Simulation summary

r2SCAN on HSE06 geometries gives a Mn–O defect pair (MnGa–ON) in wurtzite gallium mononitride (charge +1, spin 2, about Cs symmetry, nucleus: Ga with 4 N at 1.94 to 1.98 Å, 3.13 Å from the atom with the most spin, mean of 2 alike) (remark: the isotropic part lacks core polarization; in a test radical the isotropic part was over 25% off the all-electron value) an isotropic ⁶⁹Ga hyperfine coupling a of 11.0 MHz and an axial ⁶⁹Ga hyperfine coupling b (A∥ = a + 2b) of 0.64 MHz.

DD-PBE0 on HSE06 geometries gives a Hf–Li defect pair (HfGa–LiGa) in β-gallium sesquioxide (charge +1, spin 1, on the Ga site with 4 O at a mean 1.84 Å and the Ga site with 6 O at a mean 2.00 Å, about C1 symmetry, nucleus: Ga with 6 O at 1.92 to 2.09 Å, 2.02 Å from the atom with the most spin) (remark: the isotropic part lacks core polarization) an isotropic ⁶⁹Ga hyperfine coupling a of -31.6 MHz and an axial ⁶⁹Ga hyperfine coupling b (A∥ = a + 2b) of -0.31 MHz.